DFT results

According to r2SCAN on r2SCAN+rVV10 geometries, a surface Mo atom (bonded to O and 10 Mo, and to Cl of the adsorbate; 1.1 Å below the adsorbate-free surface's top heavy atom; one of 2 alike) beside adsorbed atomic Cl on Mo(110) slab with a p(2×1) array of O adatoms in threefold-coordinated hollows (½ monolayer) (coverage 0.89 per nm²) has a Bader charge of Mo (ground state) of 0.48 e, a Bader charge of Mo (with the core hole, counting its charge) of 0.04 e and a range of the initial-state Mo 3d5/2 shifts over the like atoms (highest less lowest) of 0.10 eV.